Computed values

Within HSE06@PBE, a NaAlAsI(110) slab [Fmmm, no. 69] (11.7 Å film) is found to have a theoretical minimum vertical band gap of 1.393 eV.

Within PBEsol, a L10 PdPt(101) slab (11.2 Å film) is found to have a mean distance to the closest neighbouring atom of 2.728 angstrom, a geometric slab thickness excluding atomic radii of 9.057 angstrom and a shortest nearest-neighbor distance of 2.709 angstrom.

a hcp Al(11$\bar{2}$0) slab [P6$_{3}$/mmc, no. 194] (9.9 Å film) was studied in EAM (force field), where its surface energy γ equals 0.80 J/m2. As measured, Al (Fm-3m) has a mean surface energy of 0.98 J/m² (solid-vapor surface).

A neutral Ti vacancy in ZrTi2N3 [I4/mmm] (30-atom cell) was studied in BLYP, where its N(E) within ~0.4 eV of E$_{F}$ equals 0.298 states/eV per atom.

Within HSEsol, sulfur-site arsenic (AsS) (site 3 of 3) in Hf$_{2}$TiS$_{3}$Se$_{3}$ [P3m1, no. 156] (16.7% As) (remark: doubtful: the moment doesn't fit the electron count, so bands are partly filled on this k-mesh) is found to have a theoretical ε(lowest unoccupied) − ε(highest occupied) of 0.000 eV, a net μ$_{spin}$ per cell of 0.629 μ_B and a maximum site-projected spin moment of 0.188 μ_B.

Fluorine-site boron (BF) in Li$_{2}$F [P$\bar{3}$m1, no. 164] (1 in 9) was studied in PBEsol (remark: doubtful: it includes the strain energy of another functional's geometry), where its energy of substitution equals 7.64 eV.

Within PBEsol, a neutral Ti vacancy in TiMnO3 [R3c] (40-atom cell) is found to have a net μ$_{spin}$ per cell of 0.001 μ_B and a maximum site-projected spin moment of 4.155 μ_B.

The (001) surface of In [Im-3m] (17.1 Å film) was studied in r²SCAN (remark: doubtful: it includes the strain energy of another functional's geometry), where its surface energy γ equals 0.40 J/m2. When In (I4/mmm) is measured, the mean surface energy is 0.63 J/m² (generally measured just below melting point).

Within PBE, silicon-site boron (BSi) in Zn$_{2}$SiO$_{4}$ phase II (1 in 4) is found to have a lattice parameter a of 7.067 angstrom, a unit-cell parameter c of 6.427 angstrom, an average distance from the dopant site to its 4 nearest neighbors of 1.493 angstrom and a relative change in mean atomic volume of -2.969 %.

Within PW91, a TaPbSe$_{2}$(11$\bar{2}$0) slab [P$\bar{6}$m2, no. 187] (8.5 Å film) is found to have a vacuum work function of 4.15 eV.

Within MACE-MPA-0 (machine-learned potential), K2H6SnO6 [R-3] is found to have an enthalpy of formation of -1.50 eV/atom.

As substituting for P in BaAl2P2 [P63/mmc] (1 in 12) was studied in PBE, where its energy of substitution equals 0.13 eV.